PBEsol on r2SCAN geometries gives the recoil ejection of Br from the surface of Si(111):H (1 H per top Si) after H → Br exchange at 0.9 sites/nm² (kick along the outward normal to the Br atom, which has 1 Br-Si bond to the surface and is outermost, 1.15 nm² cell at 0 K) (remark: the same calculation in r2SCAN missed its lab check on differences between elements' cohesive energies) a single-point removal energy of neutral Br with no geometry optimization of 3.89 eV.
HSE06 on r2SCAN+rVV10 geometries predicts that a slab model of the tetragonal HfO<sub>2</sub> (110) surface (P42/nmc, free-standing, 6 cation layers) (indexed on a 3.6 × 3.6 × 5.2 Å cell, with 1 × (O replaced by 2 Cl) on each face per 26 Å² cell) (remark: not checked against measurements; the film left that phase as it relaxed, and what it became depends on the search; the bare film was held to its symmetry) has an energy of the exchange reaction between the bare film and HCl, evolving H<sub>2</sub>O, per O replaced by 2 Cl (negative if exothermic) of -2.048 eV.
transition-state theory on optB88-vdW//r2SCAN+rVV10 gives HfI4 adsorbed on amorphous Al<sub>2</sub>O<sub>3</sub> film surface with an areal OH density of 7.2/nm² (1.11 nm² cell) (remark: not checked against measurements; includes a surface proton's move; one patch of a glass that a learned potential made; the slab has a lower form) an Arrhenius desorption activation energy of the intact molecule at 250 °C of 2.06 eV, a log10 of the molecular desorption rate constant in s⁻¹ at 150 °C of -5.8, a log10 of the molecular desorption rate constant in s⁻¹ at 250 °C of -1.1, a log10 of the molecular desorption rate constant in s⁻¹ at 350 °C of 2.1 and a log10 of the molecular desorption rate constant in s⁻¹ at 450 °C of 4.4.
ωB97M-V//r2SCAN+rVV10 gives the reaction O-[C8H11O2Si]* + Hf(NMe2)4 → O-Hf(NMe2)3* + [C8H11O2Si]NMe2 (Hf(NMe2)4 = tetrakis(dimethylamido)hafnium) at a full inhibitor layer of trimethoxy(phenyl)silane (bound by SiPh(OMe)3 + H* → SiC8H11O2* + CH4O; 2.1 per nm²), less one molecule per cell, on amorphous SiO<sub>2</sub> film surface with an areal OH density of 4.1/nm² (1.45 nm² cell) (remark: not checked against measurements; from a constrained structure, not a true saddle; one patch of a glass that a learned potential made; the reference layer relaxed to a lower form; the slab has a lower form) an E<sub>TS</sub> relative to the separated reactants of -0.15 eV and a ΔE‡ (from the adsorbed state) of 0.97 eV.
optB88-vdW//rev-vdW-DF2 gives acac adsorbed on Cu(111) (acac: acetylacetonate) (remark: the same calculation in rev-vdW-DF2 missed its lab check) a formation energy w.r.t. CH<sub>4</sub>(g) + H<sub>2</sub>O(g) + H<sub>2</sub>(g) of 4.75 eV.
scalar-relativistic r2SCAN predicts that an isolated pair of neutral Lu and Au atoms (lowest electronic state found, positive if the Au end is positive) has a dipole moment μ at an interatomic distance of 1 Å of -5.25 D, a dipole moment μ at an interatomic distance of 1.1 Å of -5.34 D, a dipole moment μ at an interatomic distance of 1.2 Å of -5.42 D, a dipole moment μ at an interatomic distance of 1.3 Å of -5.50 D, a dipole moment μ at an interatomic distance of 1.4 Å of -2.08 D and a dipole moment μ at an interatomic distance of 1.5 Å of -2.42 D.
ωB97M(2)//PBE0-D3(BJ) predicts that the gas-phase reaction WOF4(NHMe2) → WOF4 + HNMe2 (remark: this method missed its lab check) has a bond dissociation enthalpy, ΔH_298 of 125.7 kJ mol⁻¹.
PBE0-D3(BJ) on r2SCAN+rVV10 geometries gives the reaction Si-F + HCl → Si-Cl + HF of one molecule with one Si-F bond in amorphous fluorinated silicon oxide (SiOF) with 7 at.% fluorine (simulation cell Si<sub>36</sub>F<sub>8</sub>O<sub>68</sub>) (at one 1.58 Å bond picked for a low transition state, with the attacked Si bonded to F at 1.58, O at 1.60, O at 1.61 and O at 1.61 Å, and the leaving F to 1 Si) (remark: the same calculation in r2SCAN+rVV10 missed its lab check on reaction energies; the glass is a bond-switching model) a final-state energy relative to the free reactant molecule and pristine glass (by-product in the gas phase, negative if exoergic) of 0.44 eV.